DFT results

Compound	Case	Method	Remark	Result
gallium nitride	Ca incorporated on the Ga sublattice, charge +1, spin 1, about Cs symmetry, nucleus: Ga with 4 N at 1.93 to 1.95 Å, 3.4 Å from the atom with the most spin, mean of 2 alike	DD-PBE0 on HSE06 geometries	the isotropic part lacks core polarization	⁶⁹Ga isotropic hyperfine coupling -7.83 MHz; dipolar hyperfine coupling T(⁶⁹Ga) (A∥ = A_iso + 2T) 0.27 MHz
MoF6 on the bare nickel (111) surface	associative (non-dissociative) adsorption at 1.20 nm⁻²	r2SCAN+rVV10	this method missed its lab check	adsorption energy (negative if bound) -1.94 eV